Simulation summary

formula & space group & system & functional & result & lab value \\
\hline
HfZr2NbN4 & R-3m & - & r²SCAN & a-axis length 3.206 Å; cell length c 31.25 Å; density 9.130 g cm⁻³; average nearest-neighbor distance 2.247 Å; shortest interatomic distance 2.237 Å & - \\
CuRh2O4 & Fd-3m & - & r²SCAN & a-axis length 8.506 Å & - \\
Ir5In3 & Cmmm & - & r²SCAN & a-axis length 7.444 Å; cell length b 8.367 Å; cell length c 4.143 Å & - \\
tetragonal GaPt5P & P4/mmm & - & r²SCAN & a-axis length 3.914 Å; cell length c 6.887 Å & a = 3.897, c = 6.651 Å (tetragonal) \\
orthorhombic RuTaP & Pnma & - & r²SCAN & a-axis length 6.299 Å; cell length b 3.710 Å; cell length c 7.165 Å & - \\
chalcopyrite Ga2AsSb & - & Se_As defect, 1 of 8 replaced & r²SCAN & a-axis length 5.944 Å; cell length c 11.80 Å; average distance from the dopant site to its 4 nearest neighbors 2.586 Å; ΔV_atom/V_atom 1.506 % & - \\
Mg2HgZn3Te6 & P3m1 & - & GGA-PBEsol & a-axis length 4.422 Å; cell length c 21.79 Å & - \\
1T-TaS2 & - & Na_Ta defect, 25% Na doping & r2SCAN+rVV10 & a-axis length 3.549 Å; cell length c 5.729 Å; average distance from the dopant site to its 6 nearest neighbors 2.609 Å; ΔV_atom/V_atom 7.018 % & - \\
cubic SnPtLaLi & F-43m & - & r²SCAN & a-axis length 6.947 Å & - \\
triclinic SnZnAg2S3Te & P1 & I_Te defect, 1 of 5 replaced & r²SCAN & a-axis length 5.696 Å; cell length b 5.690 Å; cell length c 7.331 Å; average distance from the dopant site to its 4 nearest neighbors 2.978 Å; ΔV_atom/V_atom 0.890 % & - \\
trigonal ZnAg6Ca2 & P-3m1 & Cu_Ag defect, 1 of 18 replaced & r²SCAN & a-axis length 5.827 Å; cell length c 6.147 Å; average distance from the dopant site to its 10 nearest neighbors 2.865 Å; ΔV_atom/V_atom -1.288 % & - \\
orthorhombic GaRbH2 & Pnma & Sr_Rb defect, 1 of 16 replaced & r²SCAN & a-axis length 7.458 Å; cell length b 4.557 Å; cell length c 9.299 Å; average distance from the dopant site to its 8 nearest neighbors 2.780 Å; ΔV_atom/V_atom -0.481 % & - \\
AuCuSnBi & P3m1 & - & r²SCAN & a-axis length 4.386 Å; cell length c 5.338 Å; density 10.98 g cm⁻³; average nearest-neighbor distance 2.707 Å; shortest interatomic distance 2.604 Å & - \\
monoclinic MoNbGe4 & C2/m & vanadium substituting for Mo, 1 of 6 replaced & r²SCAN & a-axis length 9.000 Å; cell length b 3.345 Å; cell length c 6.700 Å; average distance from the dopant site to its 10 nearest neighbors 2.714 Å; ΔV_atom/V_atom -0.225 % & - \\
monoclinic CuPt3 & C2/m & - & r²SCAN & a-axis length 4.742 Å; cell length b 2.738 Å; cell length c 9.055 Å & - \\
ScZn2 & P-62m & Ti substituting for Sc, 1 in 9 & r²SCAN & a-axis length 7.031 Å; cell length c 3.515 Å; average distance from the dopant site to its 11 nearest neighbors 2.834 Å; ΔV_atom/V_atom -1.554 % & - \\